DFT results

Compound; Space group; System; Functional; Remark; Result
rhombohedral HgPbSeTe; R3m; -; PET-OMat-S (machine-learned potential); -; ΔHf -0.20 eV per atom
Bi2Sn3Sb6; R3m; at 1 GPa; DFT-LDA; -; electronic density of states near the Fermi level (within about 0.4 eV) 0.387 states/eV per atom
tetragonal CdGeSe4Zn; I-4; -4.5% biaxial strain in the (001) plane, other dimensions held; r²SCAN; -; CBM effective mass 0.17 m0
Zn8SeTe7; Pmm2; +2.4% shear strain between [100] and [001]; HSE; -; "calculated minimum direct energy gap 1.926 eV; 50th-percentile optical transition energy 5.433 eV"
Mo3Co3Cu; R3m; at 12 GPa; GGA-PBEsol; -; mean atomic volume 12.2 Å³/atom
rhombohedral Cd3HgSe2Te2; R3m; -; Stillinger-Weber (force field); without LO-TO splitting; highest phonon wavenumber at q = 0 (without LO–TO splitting) 241 1/cm
cubic CuTaW2; Fm-3m; -; WC; doubtful; electronic density of states near the Fermi level (within about 0.2 eV) 0.824 states/eV per atom
tetragonal Fe2GaInRh4; P4/mmm; -; GGA-PBEsol; -; "electronic density of states near the Fermi level (within about 0.2 eV) 0.615 states/eV per atom; spin polarization P close to the Fermi level -56.72 %; largest local spin magnetic moment μ_spin 3.146 μ_B; magnetocrystalline anisotropy energy (MAE, easy axis positive) -0.135 meV atom⁻¹; MAE density (easy axis if positive) -1.558 MJ/m³; local orbital moment on the most magnetic species 0.071 μ_B"
Si2SbTe2Se; Pm; -; r2SCAN+rVV10; -; "theoretical density 5.255 g/cm3; mean NN distance 2.599 Å; a 8.293 Å; unit-cell parameter b 3.781 Å; lattice parameter c 10.33 Å; lattice angle β of the conventional cell 92.94 °"
half-Heusler GePdTi; -; -; revTPSS; -; relative energy E_rel (reference: Pnma structure) 196.7 meV atom⁻¹
rhombohedral F4HK5; R-3m; -; r²SCAN; -; ΔHf -2.41 eV per atom
tetragonal La2N2Se2Sn; I4/mmm; -; r²SCAN; -; CBM effective mass 0.16 m0
orthorhombic tantalum trisulphide; Cmcm; -; vdW-DF-C09; -; electronic density of states near the Fermi level (within about 0.2 eV) 0.223 states/eV per atom
hexagonal Au2BaSi2Sr; P-6m2; -; GGA-PBEsol; -; mean atomic volume 25.0 Å³/atom
monoclinic Al4GdO12Y3; Pm; -; SevenNet-0 (machine-learned potential); -; ΔHf -3.34 eV per atom
monoclinic H3Nb2Se6Ta; Cc; -; HLE17; -; directionally averaged hole effective mass (harmonic mean) 1.106 m0
LaFe2Ga; P63/mmc; on the lattice of LaFe2Si; r²SCAN; -; "shear sound speed (polycrystalline) 2.294 km s⁻¹; θD from elastic constants 288.1 K"
rhombohedral F6FeRb; R-3m; on the lattice of RbRuF6; r²SCAN; -; "elastic stiffness c44 3.40 GPa; largest local spin magnetic moment μ_spin 2.513 μ_B"
orthorhombic ClGeH2I; Pna2_1; at 6 GPa; HSE06+D3; -; mean atomic volume 17.7 Å³/atom
tetragonal Ni8W; I4/mmm; -2.4% uniaxial strain along [100]; r²SCAN; -; "electronic density of states near the Fermi level (within about 0.2 eV) 1.173 states/eV per atom; strain energy 5.894 meV atom⁻¹; uniaxial stress (tension positive) -7.653 GPa"
NbAu6Ni; P4/mmm; -; GGA-PBEsol; -; ΔHf 0.12 eV per atom
Ca2NiLi3Ga4; P-4m2; -; rVV10; -; electronic density of states near the Fermi level (within about 0.2 eV) 0.576 states/eV per atom
cubic YPS; Fd-3m; -; DFT-LDA; -; calculated minimum direct energy gap 4.950 eV
monoclinic Fe3Mn2Ni; C2/m; at 9 GPa; PBEsol+DMFT; -; "largest lasting magnetic moment of any d shell in the paramagnetic regime 0.595 μ_B; maximum equal-time d-shell moment 2.027 μ_B; quasiparticle mass enhancement 1.586"
rhombohedral BaPb3; R-3m; -0.8% biaxial strain in the (0001) plane; r²SCAN; -; (0001) out-of-plane strain 0.476 %
beta-tricalcium dinitride; -; -; r²SCAN; -; mean atomic volume 18.2 Å³/atom
tetragonal Cr3Pt5; P4/mmm; on the lattice of V3Pt5; PET-OMat-S (machine-learned potential); -; "elastic stiffness c44 77.28 GPa; isotropic Poisson ratio (VRH) 0.286; aggregate compressional wave velocity VP 4.134 km s⁻¹; shear sound speed (polycrystalline) 2.262 km s⁻¹; θD from elastic constants 307.3 K"
Sc5Ag4Al; P4/mmm; -; OFR2; doubtful: the average over energy may be far from the value at the Fermi level itself, and can even change the other way; electronic density of states near the Fermi level (within about 0.2 eV) 0.686 states/eV per atom
orthorhombic Ga2O5Si; Pnma; -; r²SCAN; -; CBM effective mass 0.36 m0
triclinic Ag3AuHg2O8; P-1; -; optB88-vdW; -; directionally averaged hole effective mass (harmonic mean) 3.673 m0
orthorhombic Ag3Cd6SrZn; Amm2; at 6 GPa; HSE; -; mean atomic volume 20.7 Å³/atom
MgHfPtZn; P42/mmc; -; HSE; -; bulk elastic modulus 128 GPa